Simulation summary

amorphous In-Ga-Zn oxide (In:Ga:Zn = 1:1:2), O atom (bonded to 1 In, 1 Ga and 2 Zn; 3.81 Å from the defect) at an O vacancy (charge +2; the missing O was bonded to 2 In and 2 Zn; nearest metals In at 2.0 Å, Zn at 2.4 Å, In at 2.5 Å, Zn at 3.2 Å and Zn at 3.3 Å); r²SCAN (remark: such values missed their lab check; a learned potential made the glass; includes a lasting rearrangement of the glass); quadrupole coupling C_Q of ¹⁷O: 2.66 MHz; field-gradient asymmetry η: 0.35
low-density amorphous InGaZnO$_{4}$ (5.24 g/cm³), O atom (bonded to 1 In, 1 Ga and 1 Zn; 3.12 Å from the defect) at an O vacancy holding one H (charge -1; as H on metal; the missing O was bonded to 1 In and 2 Zn; nearest metals In at 1.7 Å, Zn at 1.8 Å, Zn at 1.9 Å, Zn at 2.5 Å and Zn at 3.2 Å); r²SCAN (remark: such values missed their lab check; a learned potential made the glass; metals trap two of the electrons, and in HSE06 such forms are almost never as stable as charge +1); quadrupole coupling C_Q of ¹⁷O: 4.70 MHz; field-gradient asymmetry η: 0.20
amorphous mixed oxide of indium, gallium and zinc in the atomic proportions 1:3:6, O atom (bonded to 1 In and 3 Zn; 2.80 Å from the defect) at interstitial H (charge -1; as a hydroxyl; nearest metals Zn at 2.5 Å, Zn at 2.5 Å, Zn at 2.6 Å, Zn at 2.8 Å and Zn at 3.0 Å); HSE06 on r2SCAN geometries (remark: such values missed their lab check; a learned potential made the glass; it may ionize in a larger cell; metals trap two of the electrons, and in HSE06 such forms are almost never as stable as charge +1; the sign means little, as η is near 1); quadrupole coupling C_Q of ¹⁷O: -2.09 MHz
amorphous mixed oxide of indium, gallium and zinc in the atomic proportions 1:1:4, O atom (bonded to 1 In and 3 Zn; 3.04 Å from the defect) at an O vacancy (charge 0; the missing O was bonded to 4 Zn; nearest metals Zn at 1.7 Å, Zn at 1.8 Å, Zn at 2.0 Å, Zn at 2.1 Å and Zn at 2.8 Å); LAK on r2SCAN geometries (remark: such values missed their lab check; a learned potential made the glass); quadrupole coupling C_Q of ¹⁷O: -3.66 MHz
amorphous In-Ga-Zn oxide (In:Ga:Zn = 5:1:6), O atom (bonded to 4 In; 3.82 Å from the defect) at an O vacancy holding two H (charge 0; as two H on metals; the missing O was bonded to 1 In, 1 Ga and 1 Zn; nearest metals Zn at 1.9 Å, Ga at 1.9 Å, In at 2.3 Å, Zn at 3.4 Å and Zn at 3.5 Å); HSE06 on r2SCAN geometries (remark: such values missed their lab check; a learned potential made the glass); quadrupole coupling C_Q of ¹⁷O: 2.15 MHz
amorphous oxide of In and Zn in the atomic ratio 1:3, O atom (bonded to 2 In and 2 Zn; 3.28 Å from the defect) at an O vacancy (charge +2; the missing O was bonded to 3 In and 1 Zn; nearest metals Zn at 1.7 Å, In at 2.6 Å, In at 2.7 Å, In at 2.8 Å and Zn at 3.2 Å); LAK on r2SCAN geometries (remark: such values missed their lab check; a learned potential made the glass; includes a lasting rearrangement of the glass; the sign means little, as η is near 1); quadrupole coupling C_Q of ¹⁷O: -2.10 MHz
amorphous-phase In$_{2}$O$_{3}$, O atom (bonded to 3 In; 3.55 Å from the defect) at interstitial H (charge +1; as a hydroxyl; nearest metals In at 2.6 Å, In at 2.7 Å, In at 2.8 Å, In at 2.9 Å and In at 3.1 Å); LAK on r2SCAN geometries (remark: such values missed their lab check; a learned potential made the glass); quadrupole coupling C_Q of ¹⁷O: 5.15 MHz
amorphous In-Ga-Zn oxide (In:Ga:Zn = 1:3:2), O atom (bonded to 2 Ga and 1 Zn; 2.78 Å from the defect) at an O vacancy holding one H (charge +1; as H on metal; the missing O was bonded to 2 Ga and 1 Zn; nearest metals Ga at 2.0 Å, Ga at 2.0 Å, Zn at 2.9 Å, Ga at 3.2 Å and Ga at 3.3 Å); HSE06 on r2SCAN geometries (remark: such values missed their lab check; a learned potential made the glass); quadrupole coupling C_Q of ¹⁷O: 5.29 MHz